Simulation summary

[r2SCAN] Cl4CuLi3 (R3m, rhombohedral), neutral missing Li atom (v_Li) (site 3 of 3), 32-atom cell, from the pure elements: formation energy = 3.24 eV
[HSE06] Ag3CuLa2Sn4 (P-4m2, tetragonal), neutral missing Sn atom (v_Sn) (site 1 of 3), 30-atom cell, from the pure elements (remark: doubtful: it includes the strain energy of another functional's geometry): formation energy = 0.70 eV
[r²SCAN+rVV10] Ni3Sb2Sn2 (P1, triclinic), neutral missing Ni atom (v_Ni) (next to 2 Ni, 3 Sb and 3 Sn), 35-atom cell, from the pure elements (remark: doubtful: it includes the strain energy of another functional's geometry): formation energy = 0.82 eV
[r²SCAN+D3(BJ)] CsO8S2V (P-3, trigonal), neutral interstitial H atom (H_i), 36-atom cell, from the pure elements (remark: doubtful: it includes the strain energy of another functional's geometry): formation energy = 0.75 eV
[r2SCAN] CaO4Sb2 (C2/m, monoclinic), neutral interstitial Li atom (Li_i), 28-atom cell, from the pure elements (remark: doubtful: it includes the strain energy of another functional's geometry): formation energy = -0.11 eV
[optB88-vdW] GeInMg2Sr (I4mm, tetragonal), neutral antisite Mg on the In sublattice (Mg_In), 25-atom cell, from the pure elements (remark: doubtful: it includes the strain energy of another functional's geometry): formation energy = 0.61 eV
[WC] Al4InSr2Zn3 (P-4m2, tetragonal), neutral missing Al atom (v_Al) (site 2 of 3), 30-atom cell, from the pure elements (remark: doubtful: it includes the strain energy of another functional's geometry): formation energy = 1.75 eV
[PBEsol] ordered In0.875Al0.125P0.875As0.125 (Pm, monoclinic), neutral missing P atom (v_P) (site 6 of 7), 32-atom cell, from the pure elements: formation energy = 2.39 eV
[HSE06] HfIr2Sc2 (P-3m1, trigonal), neutral antisite Hf on the Ir sublattice (Hf_Ir), 45-atom cell, from the pure elements (remark: doubtful: it includes the strain energy of another functional's geometry): formation energy = 5.13 eV
[r2SCAN] Ga3PdRh2Sc3 (P31m, trigonal), neutral antisite Pd on the Sc sublattice (Pd_Sc), 27-atom cell, from the pure elements: formation energy = 1.29 eV
[HSE06] AsGaInN (Pmm2, orthorhombic), neutral Ga self-interstitial (Ga_i), 32-atom cell, from the pure elements (remark: doubtful: it includes the strain energy of another functional's geometry): formation energy = 1.27 eV
[AM05] ordered Sn0.25Si0.25Ge0.5 (C222, orthorhombic), neutral missing Si atom (v_Si) (site 1 of 2), 24-atom cell, from the pure elements (remark: doubtful: it includes the strain energy of another functional's geometry): formation energy = 2.24 eV
[r²SCAN+D3(BJ)] V3W5 (P4/mmm, tetragonal), neutral missing vanadium atom (Va_V) (site 1 of 2), 32-atom cell, V-rich (remark: doubtful: it includes the strain energy of another functional's geometry): formation energy = 4.71 eV
[MACE-MPA-0 (machine-learned potential)] Cd2K2O4Sr (C2/m, monoclinic), neutral antisite Sr on the Cd sublattice (Sr_Cd), 27-atom cell, from the pure elements: formation energy = -2.27 eV
[PET-MAD-S 1.6 (machine-learned potential)] C3SiV6 (P21/m, monoclinic), neutral missing vanadium atom (Va_V) (site 3 of 6), 40-atom cell, from the pure elements: formation energy = 2.68 eV
[PET-OMat-S (machine-learned potential)] Mo3S6Te2Zr (P3m1, trigonal), neutral missing Mo atom (v_Mo) (site 3 of 3), 36-atom cell, from the pure elements (remark: doubtful: it includes the strain energy of another functional's geometry): formation energy = 3.63 eV
[SevenNet-l3i5 (machine-learned potential)] Hf2Zn3In (Fmmm), neutral Zn vacancy (next to 6 Hf, 3 In and 2 Zn), 36-atom cell, from the pure elements: formation energy = 1.27 eV
[PBEsol] Hf3N4Sr (P63/mmc, hexagonal), neutral N self-interstitial (N_i), 48-atom cell, from the pure elements: formation energy = 2.07 eV
[MACE-MPA-0 (machine-learned potential)] LaO6Y3 (R3, rhombohedral), neutral interstitial Li atom (Li_i), 30-atom cell, from the pure elements: formation energy = 0.30 eV
[PET-OMat-S (machine-learned potential)] MgZn7S7Te (P1), neutral S vacancy (site 3 of 7), 32-atom cell, from the pure elements: formation energy = 3.33 eV
[HSE06] Hf3Zr5N8 (P-1), neutral N vacancy (site 2 of 4), 32-atom cell, from the pure elements (remark: doubtful: it includes the strain energy of another functional's geometry): formation energy = 3.25 eV
[optB88-vdW] NbCuSe2 (P63mc), neutral Nb vacancy, 32-atom cell, from the pure elements (remark: doubtful: it includes the strain energy of another functional's geometry): formation energy = 2.69 eV
[SevenNet-0 (machine-learned potential)] Hf3Se5Sn2Te5 (P1, triclinic), neutral Se self-interstitial (Se_i), 30-atom cell, from the pure elements (remark: doubtful: it includes the strain energy of another functional's geometry): formation energy = 0.49 eV
[N12] ordered Mg0.125Zn0.875S0.5Se0.5 (P1, triclinic), neutral Se self-interstitial (Se_i), 32-atom cell, from the pure elements (remark: doubtful: it includes the strain energy of another functional's geometry): formation energy = 1.82 eV
[HSE06] In5MgNi (P4/mmm, tetragonal), neutral missing In atom (v_In) (11-fold site), 28-atom cell, from the pure elements (remark: doubtful: it includes the strain energy of another functional's geometry): formation energy = 0.22 eV
[r²SCAN+SOC] Ga4PtRu3 (R-3m, rhombohedral), neutral missing Ru atom (v_Ru) (14-fold site), 32-atom cell, from the pure elements (remark: doubtful: it includes the strain energy of another functional's geometry): formation energy = 0.73 eV
[PBEsol] CoLaNi (P-6m2, hexagonal), neutral Co self-interstitial (Co_i), 24-atom cell, from the pure elements: formation energy = 1.54 eV
[HSE06] AlInMg (I4mm, tetragonal), neutral missing Al atom (v_Al), 27-atom cell, from the pure elements (remark: doubtful: it includes the strain energy of another functional's geometry): formation energy = 0.07 eV
[PBEsol] MgPb4Se5 (C2/m, monoclinic), neutral antisite Mg on the Pb sublattice (Mg_Pb) (site 1 of 2), 30-atom cell, from the pure elements: formation energy = -1.25 eV
[vdW-DF] As2Te5 (C2/m, monoclinic), neutral missing As atom (v_As), 35-atom cell, As-rich (remark: doubtful: it includes the strain energy of another functional's geometry): formation energy = 0.16 eV
[HSE06] Al3PtRu4Ti2 (R3m, rhombohedral), neutral antisite Al on the Ti sublattice (Al_Ti) (next to 6 Al, 1 Pt and 7 Ru), 30-atom cell, from the pure elements (remark: doubtful: it includes the strain energy of another functional's geometry): formation energy = 0.55 eV
[HSE06] Ag3S3Te (P21/m, monoclinic), neutral antisite Te on the Ag sublattice (Te_Ag) (5-fold site), 28-atom cell, from the pure elements (remark: doubtful: it includes the strain energy of another functional's geometry): formation energy = 1.26 eV